Calculated properties

An Al_i center in Ge4SSe3 (P-1) (an ordered alloy, in the growth that favours it most, with chemical potentials relative to the elements of -2.25 eV for Al) was studied in r2SCAN+rVV10 with HSE06 band edges (remark: a lower state may be missing; not checked against measurements), where its formation energy in the +3 charge state with the Fermi level at the valence band maximum equals 1.30 eV, its formation energy in the +1 charge state with the Fermi level at the valence band maximum equals 2.09 eV and its formation energy with the Fermi level at midgap equals 2.82 eV. The reaction CHO2* → H* + CO2 at a full inhibitor layer of HCOOH (bound by HCOOH → CHO2* + ½ H2; 6.7 per nm²) on bare Cu(111) surface (1.48 nm² cell) was studied in r2SCAN+rVV10 (remark: this method missed its lab check on layers' densities and losses; a higher saddle may lie on the way; other bonds change too), where its Ea equals 0.96 eV.